Calculated properties

Ti in P6$_{3}$/mmc, alternating A- and B-type close-packed steps on the (0001) surface, unreconstructed, one layer high, from the vicinal (01-16) surface with terraces 7.5 Å wide, mean of two alternating steps by RPBE on rescaled PBEsol geometries (remark: the same calculation in r2SCAN+rVV10 missed its lab check) → energy to form one repeat length of step edge 215 meV, step formation energy β per unit length 72.3 meV/Å
InGaZnO$_{4}$ with an amorphous structure, Ga atom (neighbours O at 1.85, 1.85 and 1.85 Å; H at 1.65 Å; nearest metal Zn at 3.03 Å; 1.65 Å from the defect) at an O vacancy holding one H (charge +1; as H on metal; the missing O was bonded to 2 Ga and 1 Zn; nearest metals Ga at 1.8 Å, Zn at 1.8 Å, Ga at 2.9 Å, Zn at 3.8 Å and Ga at 3.9 Å) by DFT-r2SCAN (remark: not checked against measurements; a learned potential made the glass; without the cell's charged background, about 0.2 eV higher per unit of positive charge; with the core hole its sign may differ) → initial-state contribution to the Ga 1s binding energy shift from the average over Ga atoms in the defect-free film 0.68 eV, initial-state Ga 1s core-level shift (CLS) from the same atom's binding energy in the pristine structure 0.57 eV
*CH$_{2}$C(CH)O → *CH$_{2}$C(C)O + *H over Ru(0001) by harmonic transition-state theory on rev-vdW-DF2 (remark: this method missed its lab check on barriers) → log₁₀ of the forward rate constant k$_{f}$ (s⁻¹) at 200 °C 10.2, log₁₀ of the forward rate constant k$_{f}$ (s⁻¹) at 300 °C 10.7, log₁₀ of the forward rate constant k$_{f}$ (s⁻¹) at 400 °C 11.1, log10(k$_{rev}$/s⁻¹) at 300 °C, per site at unit coverages 7.6
the aqueous cleavage of the Si-O bond of Si(OH)2F-OSi(OH)3 (a cluster model of SiO2) by HF with H3O⁺, 3 further explicit waters, etchant at 1 mol/L, its parts already together, associative path by ωB97M-V/SMD//B3LYP-D4 (remark: this method missed its lab check) → ΔG of the product complex vs. separated reactants (25 °C) 17.4 kJ/mol
gas-phase dissociative electron attachment e⁻ + SnCl3(SMe) → SnCl2(SMe)⁻ + Cl by ωB97M-V//ωB97X-D3(BJ) (remark: not checked against measurements) → 0 K thermochemical threshold energy -0.04 eV
CdY$_{2}$Ge$_{2}$ in P4/mbm, r2SCAN structure by PBEsol + Boltzmann transport with a constant mean free path (remark: the same calculation in r2SCAN missed its lab check) → apparent Hall density at T = 295 K based on the magnitude of the average R$_{H}$ 1.66 ×10²² cm⁻³, Hall-effect mobility at 295 K per nm of carrier mean free path 1.30 cm2/V·s
the gas-phase dissociation Mo(NtBu)Me → MoMe + NtBu by r²SCAN-D4//ωB97X-D3(BJ) (remark: not checked against measurements) → BDE(0 K) 4.05 eV
the reaction AlH3Cl* → AlH3* + Cl* on W(110) by r²SCAN+rVV10//rev-vdW-DF2 (remark: this method puts whole depositions too far uphill) → ΔE of reaction with adsorbates at infinite separation -0.03 eV